DFT-PBE run on Ga4SeS3 [P3m1, trigonal], ε_biax = +1.5% in the (0001) plane, all other strains zero finished: calculated minimum direct band gap = 1.038 eV
GLLB-SC run on CdMgSTe [R3m, rhombohedral], (10-10) biaxial strain, ε = +3% finished: calculated minimum direct band gap = 1.586 eV
RPBE run on Ca2SnO4 [P21/c] finished: calculated minimum direct band gap = 2.822 eV; vs experiment: Ca2SnO4 (Pbam): band gap = 5.05 eV
HSE06@PBE run on SnGeSeTe [Pm, monoclinic], uniaxial strain ε = +1.6% along [010] finished: calculated minimum direct band gap = 0.900 eV
PBE0 run on rocksalt SrSe, uniaxial strain ε = +2.4% along [001] finished: calculated minimum direct band gap = 4.469 eV; vs experiment: unstrained SrSe (NaCl type, Fm-3m): smallest direct gap = 4.47 eV (single crystal, 2 K, direct gap at X point)
HSE06@PBE run on Pb2GaSbO6 [P4/mmm, tetragonal], uniaxial strain ε = +1.5% along [110] finished: calculated minimum direct band gap = 1.796 eV
DFT-PBE run on TaVO5 [Cm, monoclinic] finished: calculated minimum direct band gap = 1.720 eV
PBE0@PBE run on Sn3Ge3N8 [Pm] finished: calculated minimum direct band gap = 2.766 eV
HSE06@PBE run on InAl2P2As [Imm2, orthorhombic], fixed GaAl2P2As cell finished: calculated minimum direct band gap = 2.199 eV
PBE0 run on CsPbHBr2 [P4/mmm] finished: calculated minimum direct band gap = 1.188 eV
GW (G0W0@PBE) run on zincblende CuCl [F-43m, cubic], uniaxial strain ε = -1% along [001] finished: calculated minimum direct band gap = 1.678 eV; vs experiment: unstrained CuCl (F-43m): band gap = 3.3 eV (approximate)
DFT-HSE06 run on hexagonal CrSi2, +3% strain along [0001], no Poisson relaxation finished: calculated minimum direct band gap = 1.649 eV; vs experiment: unstrained CrSi2 (P6222): smallest direct gap = 0.67 eV (optical absorption)
GW (G0W0@PBE) run on CaCl2 [Fm-3m, cubic], sheared by +1.12% between the [110] and [001] axes finished: calculated minimum direct band gap = 7.740 eV; vs experiment: unstrained CaCl2 (Pnnm): band gap = 10.5 eV (single crystal, XPS and quantum yield)
HSE06@PBE run on Pb4Zn4S7Se [Cm] finished: calculated minimum direct band gap = 2.659 eV
HSE06@PBE run on Y2SSe2 [P-6m2, hexagonal], (0001) biaxial strain, ε = -1% finished: calculated minimum direct band gap = 2.623 eV
HSE06@PBE run on WMoS4, sheet, +1.6% uniaxial strain along a shortest lattice vector finished: calculated minimum direct band gap = 2.320 eV